Simulation summary

- ScAlN2 in R-3m, rhombohedral: DD-r2SCANH theoretical bandgap 2.00 eV
- Sr2Pd in I4/mmm, tetragonal: PBEsol formation energy from the elements -0.36 eV atom⁻¹